Calculated properties

compound & case & method & remark & result \\
\hline
a-InGaO (In:Ga = 1:5) & Ga atom (with a share of the trapped electrons; neighbours O at 1.79, 1.91 and 2.03 Å; nearest metal Ga at 2.43 Å; 1.8 Å from the defect) at an O vacancy (charge 0; the missing O was bonded to 1 In and 2 Ga; nearest metals Ga at 1.3 Å, Ga at 1.8 Å, In at 2.4 Å, Ga at 3.3 Å and Ga at 3.6 Å) & LAK on r2SCAN geometries & such values missed their lab check; a learned potential made the glass & ⁷¹Ga quadrupolar coupling constant C_Q -36.1 MHz; EFG asymmetry parameter η 0.57 \\
amorphous Ga2O3 & Ga atom (bonded to 5 O at 1.88 to 2.00 Å) (the higher in coupling of 2 such), defect-free, quenched sample 5 & r2SCAN & such values missed their lab check; a learned potential made the glass; the sign means little, as η is near 1 & ⁷¹Ga quadrupolar coupling constant C_Q 20.7 MHz; EFG asymmetry parameter η 0.97 \\
amorphous In-Ga-Zn-O (In:Ga:Zn = 1:4:1) & Ga atom (bonded to 5 O; to 6 O without the defect; 3.25 Å from the defect) at an O vacancy holding one H (charge -1; as H on metal; the missing O was bonded to 1 In, 2 Ga and 1 Zn; nearest metals Zn at 2.1 Å, In at 2.2 Å, Ga at 2.2 Å, Ga at 2.8 Å and Zn at 3.1 Å) & LAK on r2SCAN geometries & such values missed their lab check; a learned potential made the glass; it may ionize in a larger cell; metals trap two of the electrons, and in HSE06 such forms are almost never as stable as charge +1 & ⁷¹Ga quadrupolar coupling constant C_Q 17.7 MHz \\
a-InGaO (In:Ga = 1:2) & Ga atom (bonded to 5 O; to 4 O without the defect; 2.69 Å from the defect) at an O vacancy holding one H (charge +1; as H on metal; the missing O was bonded to 3 Ga; nearest metals Ga at 1.9 Å, Ga at 2.3 Å, Ga at 2.7 Å, Ga at 2.9 Å and Ga at 2.9 Å) & LAK on r2SCAN geometries & such values missed their lab check; a learned potential made the glass & ⁷¹Ga quadrupolar coupling constant C_Q 20.5 MHz \\
a-GaZnO (Ga:Zn = 5:1) & Ga atom (bonded to 5 O; 3.82 Å from the defect) at interstitial H (charge -1; as a hydroxyl; nearest metals Zn at 2.5 Å, Ga at 2.5 Å, Ga at 2.5 Å, Ga at 2.6 Å and Ga at 2.8 Å) & r2SCAN & such values missed their lab check; a learned potential made the glass; metals trap two of the electrons; includes a lasting rearrangement of the glass & ⁷¹Ga quadrupolar coupling constant C_Q 11.3 MHz; EFG asymmetry parameter η 0.26 \\
a-GaZnO (Ga:Zn = 2:1) & Ga atom (bonded to 5 O at 1.87 to 1.95 Å), defect-free, quenched sample 5 & r2SCAN & such values missed their lab check; a learned potential made the glass; the sign means little, as η is near 1 & ⁷¹Ga quadrupolar coupling constant C_Q -11.5 MHz; EFG asymmetry parameter η 0.93 \\
amorphous In-Ga-Zn-O (In:Ga:Zn = 2:3:1) & Ga atom (bonded to 4 O at 1.83 to 1.86 Å) (the 3rd highest in coupling of 3 such), defect-free, quenched sample 7 & r2SCAN & such values missed their lab check; a learned potential made the glass & ⁷¹Ga quadrupolar coupling constant C_Q -7.4 MHz; EFG asymmetry parameter η 0.71 \\
a-InGaO (In:Ga = 1:1) & Ga atom (with a share of the trapped electrons; neighbours O at 1.87, 1.97 and 2.04 Å; nearest metal Ga at 2.54 Å; 3.99 Å from the defect) at an O vacancy holding one H (charge -1; as H on metal; the missing O was bonded to 2 In and 2 Ga; nearest metals Ga at 1.9 Å, In at 2.1 Å, In at 2.2 Å, Ga at 2.3 Å and Ga at 3.6 Å) & HSE06 on r2SCAN geometries & such values missed their lab check; a learned potential made the glass; metals trap two of the electrons, and in HSE06 such forms are almost never as stable as charge +1 & ⁷¹Ga quadrupolar coupling constant C_Q -31.0 MHz; EFG asymmetry parameter η 0.81 \\
a-GaZnO (Ga:Zn = 1:2) & Ga atom (bonded to 4 O; 3.73 Å from the defect) at an O vacancy holding one H (charge +1; as H on metal; the missing O was bonded to 1 Ga and 2 Zn; nearest metals Ga at 1.8 Å, Zn at 1.9 Å, Zn at 2.6 Å, Zn at 3.4 Å and Ga at 3.4 Å) & HSE06 on r2SCAN geometries & such values missed their lab check; a learned potential made the glass; the sign means little, as η is near 1 & ⁷¹Ga quadrupolar coupling constant C_Q -10.8 MHz \\
amorphous InGaZnO4 (cooled at 270 K/ps) & Ga atom (bonded to 4 O; to 5 O without the defect; 1.95 Å from the defect) at an O vacancy (charge +2; the missing O was bonded to 1 In and 2 Ga; nearest metals Ga at 2.0 Å, In at 2.1 Å, In at 2.8 Å, Ga at 3.0 Å and Ga at 3.1 Å) & r2SCAN & such values missed their lab check; a learned potential made the glass & ⁷¹Ga quadrupolar coupling constant C_Q -20.0 MHz; EFG asymmetry parameter η 0.70 \\
amorphous In-Ga-Zn-O (In:Ga:Zn = 1:2:1) & Ga atom (bonded to 4 O at 1.80 to 1.85 Å), defect-free, quenched sample 6 & r2SCAN & such values missed their lab check; a learned potential made the glass & ⁷¹Ga quadrupolar coupling constant C_Q -8.8 MHz; EFG asymmetry parameter η 0.81 \\